a free-standing (101) film of 6 cation layers cut from tetragonal (P42/nmc) HfO2, indexed on a 3.6 × 3.6 × 5.2 Å cell, bare, doped with 2 La for Hf and 1 O vacancy per 45 Å² cell, dopants in the outermost cation layer / PBEsol on r²SCAN+rVV10 geometries (remark: the same calculation in r2SCAN+rVV10 missed its lab check; the doped film is only metastable; includes the doped film's leaving its phase with the dopants in the middle) / E_seg vs. slab center (negative favors segregation): -0.562 eV per La